First-principles data

1. HfSi2N4 (R-3m): r2SCAN+rVV10 net magnetization 0.00 μB per atom
2. Ba5Ru2O9I2 (P63/mmc): r²SCAN net magnetization 0.00 μB per atom